DFT results

Task: estimate the r²SCAN result for Li4MoO5 [I4].
Answer: density 3.82 g/cm³, energy above competing phases 32 meV/atom and cohesive energy 4.88 eV/atom

Q: What does r2SCAN+rVV10 give for wurtzite GaSb [P63mc]?
A: The magnetic moment is 0.0 μB/atom.

Q: What does optB88-vdW give for Na4HgBi2 [R-3m]?
A: The magnetic moment is 0.0 μB/atom.

Task: estimate the r²SCAN result for CuGa2O4 [P-1].
Answer: formation energy -1.5 eV/atom
Experiment gives CuGa2O4 (Fd-3m) a formation enthalpy of -1228 kJ/mol (298 K).

Q: What does HSE06 give for Na2S4O6·2H2O [C2]?
A: The theoretical band gap is 4.9 eV.

Task: estimate the r²SCAN result for Zr2NH2 [P-3m1].
Answer: phonon-limited resistivity at 300 K along the best direction 14.29 μΩ cm, ratio of the highest to the lowest resistivity by direction 1.41, phonon-limited resistivity at 77 K by Ziman's formula in r2SCAN 1.71 μΩ cm, rise of the phonon-limited resistivity with temperature at 300 K in r2SCAN 0.43 % per K, Drude lifetime of the electrons at 300 K in r2SCAN 6.9 fs and plasma energy in r2SCAN 6.33 eV

Task: estimate the r2SCAN+rVV10 result for IrGeP [Pmn21].
Answer: magnetic moment 0.0 μB/atom

Q: What does r2SCAN+rVV10 give for NaHfS2 [R-3m]?
A: The formation energy is -1.7 eV/atom.

Task: estimate the PBEsol, for the best-conducting or the mean polarisation result for Ta2N [P-31m] (wavelength: 633, thickness: 10).
Answer: energy of the lowest plasmon for the best-conducting or the mean polarisation 22.50 eV

Q: What does r²SCAN give for LaThTaO6 [P321]?
A: The electronic permittivity by r2SCAN is 4.30.

Task: estimate the r2SCAN+rVV10, from the optical spectrum result for hexagonal Ag2O [P-3m1].
Answer: plasma energy of the free electrons 4.60 eV

Q: What does r²SCAN give for TiTc3 [P4/mmm]?
A: The theoretical band gap is 0.0 eV.